DFT results

Task: estimate the r2SCAN result for Hf2TiAl in I4/mmm (remark: the magnetic order is undecided).
Answer: net magnetic moment μ 0.00 μ_B/atom

Task: estimate the r2SCAN result for the (101) surface plane of Nb₆O in No. 12.
Answer: WF 3.56 eV

Task: estimate the r2SCANh result for Bi₈Ga₁₅IrO₃₆ in No. 3.
Answer: volume per atom 13.0 Å^3/atom

Q: What does r2SCAN+U, Reuss's bound at 300 K give for ordered Sr₀.₂₅Ca₀.₇₅Mn₂O₄ in No. 6?
A: The B_Reuss at 300 K at the r2SCAN+U level is 114.1 GPa.

Q: What does r2SCAN give for the (010) surface plane of ordered CaCd₀.₇₅Zn₀.₂₅Hf₂O₆ in No. 26?
A: The surface energy γ is 1.42 J/m2.

Task: estimate the r2SCAN result for AlIr₂Zn₂ in No. 139.
Answer: mass per unit volume 13.38 g/cm³, decomposition energy (negative if stable) 39 meV per atom, cohesive energy 4.73 eV per atom and electronic density of states at the Fermi level N(E_F) 0.16 per eV per atom

Q: What does r2SCAN give for the (202̄1) surface plane of Cr₇GdN₁₆ in No. 187?
A: The surface energy γ is 0.86 J/m2.

Task: estimate the r2SCAN+rVV10 result for Ba₂N in No. 160.
Answer: mass per unit volume 4.78 g/cm³, decomposition energy (negative if stable) 113 meV per atom, cohesive energy 3.61 eV per atom and electronic density of states at the Fermi level N(E_F) 0.31 per eV per atom

Task: estimate the r2SCAN result for Ge₂PdZr₅ in No. 63.
Answer: G 54 GPa and modulus of elasticity 143 GPa

Task: estimate the HSE06 result for Cs₂HgTe in No. 225.
Answer: calculated energy band gap 2.44 eV

Q: What does HSE06 give for Al35SbB12N48 in P1?
A: The calculated band gap with SOC is 3.12 eV.

Q: What does r2SCAN give for MgHf2TiN4 in P3121?
A: The E_f is -1.80 eV per atom.